DFT results

Within rev-vdW-DF2, the ALD surface step RhCl3* + B* → RhCl2* + BCl* on Rh(111) with 23.8 nm⁻² of preadsorbed B (1.01 nm² cell) (remark: this method missed its lab check on clean surfaces' barriers; the layer has a lower arrangement that the search missed; the barrier may be too high, as the path starts above the reactants' lowest state; the surface itself rearranges; the layer rearranges into a lower form than its reference; the clean surface's value is doubtful) is found to have an energy of the transition state less that on the clean surface, both relative to the gas of -0.46 eV.